DFT results

Crystal, Space group, Method, Result
Ga2Ir, Cmcm, r²SCAN, energy of formation -0.50 eV per atom
Ga3V4Nb2C3, C2/c, r²SCAN, nearest neighbours (V–C) 2.02 Å; nearest neighbours (Nb–C) 2.16 Å; nearest neighbours (V–Ga) 2.69 Å
Au7Pt3, C2/m, r²SCAN, volume 16.8 Å³ per atom
Al4Ti2Zr, I4/mmm, r²SCAN, elastic constant (C11) 209 GPa; elastic constant (C12) 103 GPa; elastic constant (C13) 57.9 GPa; elastic constant (C33) 205 GPa; elastic constant (C44) 80.0 GPa; elastic constant (C66) 122 GPa
Y6CSe2S3, C2/m, r²SCAN, field gradient Vzz (C) -0.56 ×10²¹ V/m²; field gradient's asymmetry (C) 0.48; field gradient Vzz (Se) 1.57 ×10²¹ V/m²; field gradient's asymmetry (Se) 0.96
Bi2Gd2O7, Fd-3m, r²SCAN, mean Bader basin volume (Gd) 15.0 Å³; mean Bader basin volume (Bi) 15.8 Å³; mean Bader basin volume (O) 14.4 Å³
C9H8MgN2O6, Cc, r²SCAN+rVV10, "electrons per atom (filled shells, O 2p) 4.9; band centre from the valence band top (filled shells, O 2p) -3.70 eV"
YLaRb2Se4, P2/m, r²SCAN with spin–orbit coupling, valence split off energy 0.35 eV; valence spin splitting 0.00 meV; valence spin splitting coefficient α 0.00 eV Å; conduction spin splitting 0.00 meV; conduction spin splitting coefficient α 0.00 eV Å